Calculated properties

RPBE predicts that Ga diffusion along the Σ7 (21-30)[0001] symmetric tilt grain boundary in hcp Ru (remark: the same calculation in r2SCAN missed its lab check) has an energy barrier for migration along [4-510] of the pair formed by Ga on a Ru site and a Ru vacancy of 2.40 eV.